Simulation summary

[MEAM (force field)] V2Pt in Fmmm: bulk modulus B = 195 GPa
[r²SCAN] Rh2PtIn in I4/mmm: electronic DOS in a window of about ±0.2 eV centered on the Fermi energy = 1.269 states/eV per atom, ⟨vF⟩ = 2.189 10⁵ m/s
[GGA-PBEsol] Mg₂La₃Al₇ in R3̄m, neutral Mg vacancy, 48-atom supercell, referenced to the pure elements: energy of formation = 0.77 eV
[GGA-PBEsol] SrNi₆P₂ in P4/mmm: electronic DOS in a window of about ±0.4 eV centered on the Fermi energy = 1.144 states/eV per atom, spin polarization P close to the Fermi level = -4.55 %, largest atomic spin magnetic moment = 0.122 Bohr magnetons
[GGA-PBEsol] MgIn₃Sn₂, slab cut parallel to the (010) plane, ~14 Å thick, indexed on the ordered crystal's axes, outermost Sn replaced by Ga (remark: doubtful): electronic DOS in a window of about ±0.2 eV centered on the Fermi energy = 0.494 states/eV per atom
[HSEsol] Mn₃Sn, slab cut parallel to the (101̄0) plane, about 9 Å thick, with platinum in place of the outermost tin: electronic DOS in a window of about ±0.2 eV centered on the Fermi energy = 0.325 states/eV per atom, spin polarization P close to the Fermi level = -22.78 %, largest atomic spin magnetic moment = 4.144 Bohr magnetons
[HSE] β-strontium carbodiimide in R3̄m, (101̄0) slab, film 3.4 angstroms in thickness: ionization potential (IP) = 4.53 eV
[MGGAC] Ti₃In₂, slab cut parallel to the (101̄1) plane, roughly 8 Å in thickness, corresponding to a {411} face of the cubic parent: electronic DOS in a window of about ±0.2 eV centered on the Fermi energy = 0.648 states/eV per atom, spin polarization P close to the Fermi level = 10.78 %, largest atomic spin magnetic moment = 1.055 Bohr magnetons